At the PBEsol+SOC + Landauer transport level, Ru-doped Σ5 (310)[001] symmetric tilt grain boundary in fcc Ir (sitting substitutionally on Ir positions, solute excess counted as 4.28 solute atoms per nm²) (remark: the same calculation in r2SCAN missed its lab check on pure metals' clean boundaries; may not be converged) shows a solute-induced increase in specific grain boundary resistance of 0.038 fΩ m², a resistance-area product of 0.863 fΩ m², an average reflection probability R of 62.7 % and an area-normalized Landauer conductance of 0.7265 ×10¹⁵ S/m².